Relaxed structures from a DFT study of Ti on In's site at the In core of the 90° Shockley partial in InP (F-43m)

They can include metastable forms and reference structures, such as a clean host or a free molecule. Learned potentials proposed many of the starting structures, and made any amorphous part.

The defect in the dipole's cell (In287P288Ti, charge +3), relaxed in r2SCAN:
576
Lattice="20.4103 -20.5032 0.021 22.9027 20.5032 -0.0398 0 0 16.707" pbc="T T T"
P 11.419 -10.673 0.014
P 25.879 -10.652 0.003
In 28.285 -9.831 0.007
P 21.138 -7.26 0.004
P 28.311 -7.279 0.012
In 16.334 -6.402 0.001
In 23.546 -6.395 0.003
In 30.705 -6.427 0.027
P 30.784 -3.865 0.011
P 37.695 -3.926 -0.003
P 16.477 -3.843 0.002
P 23.694 -3.836 0
In 18.928 -2.989 0.006
In 26.102 -2.96 -0.007
P 3.498 -0.463 -0.002
P 19.326 -0.449 0.023
In 21.745 0.44 -0.007
P 36.883 2.936 -0.011
P 22.06 2.987 -0.002
P 14.968 3.139 0.009
In 17.372 3.917 0.009
In 24.484 3.862 -0.01
P 24.596 6.416 -0.005
P 31.884 6.357 0.035
P 17.438 6.452 0.01
In 34.308 7.244 -0.013
In 19.838 7.287 -0.001
In 27.019 7.259 -0.002
P 12.655 9.808 -0.014
P 19.839 9.834 0.006
P 27.052 9.821 -0.01
In 15.052 10.643 0.032
In 22.237 10.69 -0.011
In 29.472 10.67 0.001
P 22.179 13.247 -0.018
P 29.441 13.238 -0.026
In 17.396 14.032 -0.005
In 24.582 14.092 -0.03
In 31.868 3.777 0.11
P 15.009 13.185 0.089
In 14.595 0.631 0.217
In 33.187 -3.084 0.289
P 33.936 -0.614 0.899
In 12.043 0.683 1.412
P 36.009 -0.629 1.738
In 12.666 -6.293 2.04
P 12.729 -3.691 1.954
P 30.049 -0.498 2.005
In 25.382 0.445 1.994
In 40.849 0.447 2.033
In 6.771 3.921 1.974
In 9.079 7.258 2.03
In 23.224 17.507 2.04
P 22.852 20.057 2.036
P 17.632 -17.507 2.083
In 20.037 -16.643 2.086
P 19.914 -14.092 2.087
P 27.092 -14.056 2.074
In 15.029 -13.268 2.093
In 22.311 -13.23 2.083
P 15.037 -10.686 2.09
P 22.286 -10.679 2.087
P 29.465 -10.71 2.098
In 31.865 -9.892 2.088
In 10.216 -9.781 2.107
In 17.463 -9.826 2.093
In 24.68 -9.812 2.087
P 31.846 -7.361 2.097
P 17.518 -7.258 2.101
P 24.722 -7.262 2.088
P 10.233 -7.187 2.087
In 19.945 -6.407 2.095
In 27.123 -6.422 2.089
P 27.229 -3.866 2.078
P 5.208 -3.839 2.087
P 20.098 -3.846 2.102
In 36.515 -3.141 2.101
In 7.638 -3.01 2.11
In 15.268 -2.959 2.069
In 22.525 -2.969 2.084
In 29.624 -3.038 2.094
P 7.147 -0.445 2.071
P 22.935 -0.428 2.066
In 4.676 0.431 2.054
In 18.233 0.431 2.137
P 4.425 2.985 2.069
P 18.485 2.982 2.093
P 25.703 2.99 2.065
P 11.353 3.118 2.091
In 35.546 3.718 2.075
In 28.161 3.821 2.072
In 20.893 3.854 2.09
In 13.793 3.99 2.088
P 35.509 6.316 2.064
P 20.999 6.408 2.089
P 28.241 6.389 2.08
P 13.84 6.505 2.081
In 30.676 7.231 2.128
In 16.261 7.283 2.1
In 23.404 7.275 2.085
P 16.245 9.819 2.119
P 23.433 9.834 2.081
P 30.705 9.815 2.09
In 18.642 10.67 2.096
In 25.844 10.685 2.077
P 18.586 13.218 2.094
P 25.804 13.249 2.064
In 20.973 14.086 2.074
In 28.218 14.096 2.063
P 20.839 16.642 2.053
In 34.227 -6.534 2.224
P 15.828 -0.451 2.168
P 33.035 2.883 2.248
P 34.166 -3.999 2.411
In 32.353 0.416 2.648
P 12.052 -0.344 3.911
P 39.568 -0.44 4.049
In 28.827 0.427 4.037
In 37.084 0.428 3.986
P 13.862 -7.183 4.149
In 11.595 -2.894 4.111
P 26.441 -0.441 4.132
In 1.137 0.435 4.144
In 7.89 0.691 4.142
P 14.897 2.979 4.143
P 36.855 2.971 4.144
P 8.051 3.202 4.135
In 39.292 3.841 4.123
Ti 10.344 3.911 4.087
P 10.263 6.308 4.133
P 29.5 13.299 4.149
P 24.443 16.646 4.133
In 19.637 17.524 4.129
P 21.245 -17.518 4.17
In 23.628 -16.641 4.168
P 16.278 -14.103 4.174
P 23.506 -14.097 4.173
In 18.694 -13.244 4.174
In 25.885 -13.227 4.166
P 11.421 -10.684 4.188
P 18.678 -10.685 4.176
P 25.855 -10.688 4.174
In 28.252 -9.869 4.173
In 13.833 -9.775 4.168
In 21.088 -9.827 4.175
P 21.141 -7.271 4.177
P 28.253 -7.334 4.178
In 30.663 -6.587 4.19
In 16.315 -6.375 4.186
In 23.545 -6.4 4.174
In 9.024 -6.297 4.179
P 30.641 -4.068 4.167
P 37.703 -3.907 4.202
P 16.43 -3.806 4.196
P 23.687 -3.847 4.17
P 9.054 -3.677 4.168
In 3.94 -3.008 4.17
In 18.903 -2.974 4.184
In 26.093 -2.987 4.164
P 3.561 -0.454 4.157
P 19.335 -0.437 4.244
In 14.596 0.417 4.206
In 21.778 0.437 4.18
P 29.355 2.946 4.183
P 22.075 2.986 4.17
In 17.316 3.839 4.175
In 24.5 3.854 4.157
P 31.879 6.349 4.24
P 17.403 6.394 4.187
P 24.612 6.416 4.166
In 34.31 7.229 4.158
In 12.659 7.285 4.174
In 19.808 7.254 4.177
In 27.033 7.273 4.165
P 12.625 9.814 4.181
P 19.828 9.807 4.178
P 27.075 9.843 4.161
In 15.046 10.61 4.215
In 22.227 10.676 4.17
In 29.497 10.712 4.17
P 22.176 13.234 4.161
In 17.391 14.041 4.188
In 24.578 14.087 4.151
In 31.85 3.769 4.33
P 15.02 13.146 4.266
In 32.926 -3.121 4.49
P 32.25 -0.634 5.127
P 30.171 -0.631 5.949
P 36.123 -0.501 6.131
In 40.82 0.436 6.136
In 11.357 0.666 6.084
P 11.381 3.193 6.138
In 29.583 -3.124 6.24
In 7.649 -2.99 6.23
In 4.692 0.438 6.243
In 25.352 0.459 6.247
P 4.433 2.99 6.222
In 13.881 3.934 6.247
In 28.127 3.852 6.244
P 35.558 6.403 6.249
In 9.08 7.271 6.233
In 25.849 10.683 6.249
P 25.811 13.249 6.238
In 20.976 14.096 6.245
In 28.226 14.1 6.234
P 20.839 16.655 6.22
In 23.226 17.519 6.218
P 22.859 20.07 6.179
P 17.612 -17.515 6.253
In 20.025 -16.655 6.256
P 19.905 -14.101 6.264
P 27.094 -14.042 6.259
In 15.071 -13.223 6.263
In 22.304 -13.24 6.265
P 15.053 -10.655 6.253
P 22.278 -10.687 6.267
P 29.466 -10.696 6.252
In 31.861 -9.864 6.299
In 10.217 -9.786 6.277
In 17.479 -9.816 6.263
In 24.671 -9.82 6.261
P 17.532 -7.255 6.259
P 24.708 -7.272 6.266
P 31.847 -7.332 6.301
P 10.232 -7.191 6.272
In 19.956 -6.405 6.264
In 27.111 -6.449 6.267
In 12.671 -6.321 6.259
P 27.191 -3.898 6.264
P 5.222 -3.832 6.252
P 20.106 -3.849 6.261
P 12.741 -3.719 6.26
In 22.531 -2.977 6.261
In 36.508 -3.047 6.273
In 15.253 -2.923 6.304
P 7.164 -0.419 6.255
P 22.94 -0.438 6.263
In 18.09 0.436 6.307
P 18.471 2.978 6.264
P 25.684 3.002 6.255
In 20.889 3.845 6.254
In 35.64 3.843 6.274
In 6.773 3.938 6.287
P 20.998 6.403 6.262
P 28.231 6.412 6.261
P 13.84 6.461 6.258
In 16.256 7.274 6.279
In 23.407 7.269 6.252
In 30.663 7.257 6.304
P 16.245 9.811 6.302
P 23.437 9.83 6.255
P 30.701 9.834 6.266
In 18.644 10.659 6.266
P 18.596 13.206 6.265
In 34.24 -6.523 6.37
P 15.599 -0.371 6.404
P 33.221 2.941 6.429
P 34.191 -3.983 6.485
In 33.843 0.466 6.819
P 10.555 -0.472 8.166
In 29.124 0.436 8.192
In 37.362 0.406 8.161
P 21.248 -17.519 8.335
In 23.636 -16.649 8.344
P 23.521 -14.096 8.344
P 25.879 -10.646 8.345
In 13.843 -9.807 8.349
In 28.284 -9.823 8.344
P 13.894 -7.23 8.327
P 37.697 -3.923 8.35
P 16.483 -3.84 8.349
In 11.305 -2.985 8.277
In 26.102 -2.96 8.346
P 39.751 -0.452 8.267
P 19.34 -0.448 8.34
P 26.634 -0.433 8.263
In 1.146 0.432 8.315
In 21.754 0.443 8.329
P 36.885 2.938 8.34
P 7.953 3.035 8.336
P 22.064 2.99 8.346
P 29.388 2.976 8.311
In 24.487 3.865 8.342
In 39.297 3.855 8.316
P 24.598 6.42 8.347
P 10.273 6.49 8.326
In 34.307 7.244 8.342
P 27.055 9.827 8.344
In 22.243 10.698 8.343
P 29.444 13.247 8.333
P 22.189 13.256 8.334
In 17.399 14.036 8.35
In 24.593 14.104 8.327
P 24.467 16.666 8.304
In 19.643 17.496 8.315
P 16.283 -14.089 8.356
In 18.699 -13.234 8.356
In 25.892 -13.186 8.35
P 11.419 -10.673 8.372
P 18.676 -10.674 8.357
In 21.088 -9.818 8.357
P 21.138 -7.259 8.359
P 28.31 -7.272 8.352
In 8.955 -6.389 8.363
In 16.336 -6.4 8.351
In 23.547 -6.394 8.356
In 30.705 -6.424 8.379
P 30.783 -3.861 8.363
P 8.866 -3.815 8.359
P 23.693 -3.835 8.354
In 3.974 -2.989 8.352
In 18.933 -2.986 8.354
P 3.605 -0.435 8.359
In 8.198 0.494 8.41
P 14.993 3.109 8.352
In 17.383 3.914 8.356
In 10.296 3.973 8.364
P 31.883 6.357 8.389
P 17.444 6.451 8.365
In 12.68 7.292 8.358
In 19.842 7.291 8.353
In 27.021 7.263 8.351
P 12.658 9.819 8.351
P 19.845 9.839 8.357
In 15.057 10.648 8.394
In 29.474 10.676 8.356
P 15.011 13.19 8.445
In 31.866 3.777 8.464
In 33.187 -3.083 8.642
In 14.547 0.594 8.567
P 33.934 -0.612 9.252
In 12.085 0.602 9.906
P 36.009 -0.625 10.089
P 12.766 -3.734 10.303
In 25.379 0.444 10.347
P 17.64 -17.504 10.429
In 20.048 -16.645 10.43
P 19.92 -14.093 10.436
P 27.087 -14.039 10.422
In 15.031 -13.267 10.447
In 22.321 -13.235 10.436
P 15.038 -10.685 10.444
P 22.291 -10.682 10.438
P 29.455 -10.658 10.439
In 17.464 -9.823 10.448
In 24.686 -9.813 10.441
P 24.724 -7.263 10.441
P 10.234 -7.184 10.45
In 19.945 -6.402 10.449
In 27.124 -6.422 10.437
In 12.677 -6.322 10.389
P 27.228 -3.866 10.43
In 22.523 -2.966 10.439
In 29.623 -3.036 10.447
In 15.292 -2.934 10.42
P 30.046 -0.497 10.36
P 22.93 -0.425 10.414
In 40.865 0.452 10.37
P 4.399 2.982 10.413
P 11.445 3.046 10.397
P 18.501 2.988 10.442
P 25.701 2.99 10.419
In 35.548 3.719 10.429
In 28.16 3.821 10.426
In 6.74 3.93 10.41
In 20.901 3.86 10.439
In 13.806 3.968 10.426
P 35.511 6.316 10.417
P 21.007 6.415 10.442
P 28.241 6.389 10.433
In 9.061 7.317 10.409
In 23.41 7.282 10.438
P 23.438 9.841 10.434
P 30.705 9.816 10.444
In 18.648 10.674 10.449
In 25.849 10.694 10.432
P 18.592 13.223 10.447
P 25.814 13.258 10.419
In 20.978 14.091 10.426
In 28.228 14.115 10.425
P 20.845 16.648 10.404
In 23.23 17.513 10.391
P 22.872 20.063 10.359
In 31.866 -9.875 10.452
In 10.214 -9.777 10.464
P 17.517 -7.253 10.455
P 31.849 -7.345 10.45
P 5.229 -3.821 10.45
P 20.095 -3.84 10.456
In 36.517 -3.135 10.453
In 7.646 -2.932 10.482
P 15.902 -0.439 10.479
In 4.785 0.44 10.465
In 18.281 0.433 10.464
P 13.856 6.492 10.451
In 30.675 7.232 10.481
In 16.265 7.284 10.457
P 16.254 9.822 10.474
In 34.231 -6.526 10.58
P 7.24 -0.382 10.57
P 33.036 2.884 10.601
P 34.168 -3.991 10.765
In 32.351 0.417 11.002
P 12.348 -0.442 12.245
In 37.09 0.43 12.335
In 11.634 -2.909 12.45
P 39.576 -0.433 12.388
In 28.823 0.427 12.393
P 21.232 -17.517 12.523
In 23.62 -16.649 12.526
P 16.282 -14.101 12.528
P 23.509 -14.1 12.527
In 18.701 -13.244 12.525
In 25.893 -13.23 12.527
P 11.423 -10.684 12.542
P 18.681 -10.684 12.529
P 25.857 -10.687 12.53
In 28.249 -9.853 12.53
In 13.835 -9.776 12.525
In 21.093 -9.828 12.528
P 21.142 -7.27 12.531
P 28.252 -7.32 12.533
P 13.863 -7.187 12.511
In 30.664 -6.58 12.544
In 16.313 -6.367 12.54
In 23.548 -6.401 12.529
In 9.026 -6.259 12.538
P 30.642 -4.062 12.521
P 23.685 -3.846 12.525
P 9.063 -3.643 12.537
In 3.933 -2.999 12.524
In 18.901 -2.965 12.54
In 26.094 -2.991 12.519
P 3.535 -0.453 12.49
P 26.436 -0.443 12.487
In 1.129 0.437 12.481
In 21.785 0.44 12.536
P 29.354 2.945 12.537
P 14.932 2.977 12.488
P 22.074 2.99 12.526
P 36.861 2.973 12.496
P 7.888 3.107 12.489
In 17.324 3.845 12.525
In 39.299 3.842 12.474
In 24.499 3.856 12.512
In 10.266 3.966 12.491
P 17.417 6.398 12.54
P 24.613 6.417 12.519
P 10.269 6.496 12.482
In 34.31 7.229 12.512
In 12.664 7.316 12.53
In 19.815 7.259 12.53
In 27.034 7.275 12.518
P 12.649 9.845 12.533
P 19.833 9.811 12.532
P 27.078 9.845 12.515
In 22.229 10.679 12.523
In 29.5 10.719 12.523
P 22.176 13.236 12.514
P 29.508 13.305 12.504
In 17.401 14.053 12.54
In 24.577 14.088 12.505
P 24.438 16.646 12.485
In 19.642 17.53 12.479
P 37.708 -3.897 12.554
P 16.429 -3.797 12.556
P 19.346 -0.43 12.598
In 14.737 0.408 12.568
P 31.879 6.348 12.593
In 15.061 10.632 12.568
P 15.032 13.165 12.62
In 8.364 0.589 12.699
In 31.85 3.769 12.684
In 32.927 -3.117 12.844
P 32.25 -0.631 13.481
In 10.841 0.59 13.992
P 30.171 -0.63 14.304
P 36.129 -0.498 14.482
In 40.811 0.436 14.485
P 11.447 3.032 14.542
P 22.842 20.069 14.518
P 17.609 -17.514 14.609
In 20.023 -16.655 14.613
P 19.907 -14.1 14.619
P 27.087 -14.056 14.624
In 15.073 -13.221 14.618
In 22.309 -13.243 14.616
P 15.054 -10.652 14.611
P 22.281 -10.689 14.622
P 29.456 -10.667 14.619
In 31.86 -9.858 14.643
In 10.216 -9.783 14.628
In 17.48 -9.814 14.615
In 24.677 -9.823 14.618
P 17.53 -7.252 14.613
P 24.71 -7.274 14.622
P 10.232 -7.19 14.621
In 27.113 -6.452 14.63
In 19.955 -6.403 14.618
In 12.668 -6.312 14.62
P 5.198 -3.859 14.599
P 27.193 -3.9 14.622
P 20.102 -3.845 14.617
P 12.734 -3.72 14.632
In 29.585 -3.124 14.596
In 22.528 -2.975 14.616
In 36.51 -3.044 14.626
In 7.602 -2.944 14.59
P 6.974 -0.45 14.596
P 22.932 -0.435 14.628
In 4.611 0.431 14.607
In 25.347 0.457 14.605
P 4.385 2.986 14.598
P 18.469 2.982 14.626
P 25.682 3 14.61
In 20.885 3.845 14.613
In 35.643 3.843 14.626
In 6.743 3.907 14.584
In 13.828 3.885 14.573
In 28.125 3.851 14.598
P 13.846 6.429 14.593
P 20.998 6.402 14.617
P 28.23 6.411 14.614
P 35.561 6.403 14.602
In 9.062 7.302 14.569
In 16.245 7.264 14.625
In 23.406 7.265 14.607
P 23.432 9.825 14.609
P 30.7 9.832 14.618
In 18.643 10.656 14.619
In 25.844 10.674 14.602
P 18.595 13.204 14.618
P 25.8 13.236 14.591
In 20.974 14.094 14.598
In 28.213 14.086 14.584
P 20.833 16.653 14.572
In 23.218 17.518 14.569
P 31.849 -7.325 14.655
In 34.241 -6.518 14.722
In 15.24 -2.922 14.665
In 18.122 0.438 14.677
In 30.662 7.257 14.657
P 16.247 9.806 14.653
P 34.193 -3.978 14.839
P 15.65 -0.379 14.796
P 33.223 2.941 14.782
In 33.847 0.466 15.171
P 10.57 -0.424 16.377
In 29.125 0.436 16.546
In 37.363 0.404 16.518
In 11.268 -2.909 16.617
P 39.753 -0.452 16.624
P 26.635 -0.433 16.618
In 8.181 0.422 16.625
P 7.945 2.984 16.646
In 10.279 3.938 16.595
P 10.269 6.463 16.648
P 21.233 -17.517 16.705
In 23.622 -16.645 16.702
P 16.282 -14.09 16.71
P 23.516 -14.094 16.708
In 18.699 -13.235 16.708
In 25.892 -13.193 16.693
P 18.676 -10.674 16.709
In 13.84 -9.799 16.707
In 21.088 -9.819 16.707
P 13.888 -7.22 16.691
In 8.951 -6.39 16.706
P 8.856 -3.822 16.69
In 3.952 -3.006 16.689
In 1.075 0.429 16.68
P 29.389 2.976 16.664
In 39.295 3.854 16.672
In 12.672 7.278 16.669
P 24.447 16.651 16.658
In 19.64 17.495 16.67
